DFT results

| formula | symmetry | theory | result |
|---|---|---|---|
| Nb$_2$BaO$_4$ | Pbcm, no. 57 | r2SCAN | m$_e$* along a 1.1 m_0; electron effective mass along c 1.5 m_0; effective electron mass in the b direction 2.4 m_0 |
| RhLi$_2$Rb$_3$F$_9$ | P-3m1, no. 164 | r2SCAN | ab-plane effective electron mass 17 m_0 |
| C$_6$H$_8$BrN | Pnma, no. 62 | r²SCAN+rVV10 | electron effective mass along c 3.6 m_0; effective electron mass in the b direction 12 m_0 |
| HfCaGe$_2$O$_7$ | C2, no. 5 | r2SCAN | electron effective mass at 22° from the c axis 0.42 m_0; electron mass 5° off the [101] direction 0.48 m_0; effective electron mass in the b direction 0.52 m_0 |
| CsK2Sn2Cl7 | Imm2 | r²SCAN+rVV10 | m$_e$* along a 0.21 m_0; electron effective mass along c 1.6 m_0 |
| SnMgSr$_2$S$_5$ | Cmc2$_1$, no. 36 | r2SCAN | m$_e$* along a 0.18 m_0; electron effective mass along c 0.33 m_0; effective electron mass in the b direction 1.1 m_0 |
| BaAmCl6 | R-3 | r²SCAN+rVV10 | ab-plane effective electron mass 7.9 m_0; electron effective mass along c 37 m_0 |
| RaPtCm$_2$O$_5$ | P4/mbm, no. 127 | r2SCAN | ab-plane effective electron mass 5.2 m_0; electron effective mass along c 13 m_0 |
| In$_2$Co$_4$SrGe$_4$ | I-42m, no. 121 | r2SCAN | ab-plane effective electron mass 1.7 m_0; electron effective mass along c 3.4 m_0 |
| NiTi$_3$V$_2$P$_6$O$_{24}$ | R3, no. 146 | r²SCAN+U | ab-plane effective electron mass 25 m_0; electron effective mass along c 6.5 m_0 |
| Ga$_2$EuI$_6$ | R3, no. 146 | r²SCAN+rVV10 | ab-plane effective electron mass 0.89 m_0 |
| Ba$_2$KIO$_6$ | R-3, no. 148 | r2SCAN | ab-plane effective electron mass 0.67 m_0; electron effective mass along c 0.64 m_0 |
| V$_2$NbO$_6$ | P1, no. 1 | r²SCAN+U | electron effective mass in a direction tilted 6 degrees from the a axis 2.6 m_0; electron effective mass m$_e$* (13° off the b-axis) 9.1 m_0; electron effective mass m$_e$* at 7° from the (001) normal 16 m_0 |
| CoPS | Pca21 | r2SCAN | effective electron mass in the b direction 1.9 m_0; m$_e$* along a 2.5 m_0; electron effective mass along c 3.4 m_0 |
| SnRb$_2$TeS$_2$ | C2/m, no. 12 | r²SCAN+rVV10 | electron mass 9° off the [10−1] direction 0.49 m_0; effective electron mass in the b direction 0.63 m_0; electron mass 12° off the [101] direction 1.0 m_0 |
| UTe2Cl2 | C2/m | r²SCAN+rVV10 | electron effective mass along [10−1] 0.080 m_0; electron mass 2° off the [101] direction 2.5 m_0; effective electron mass in the b direction 33 m_0 |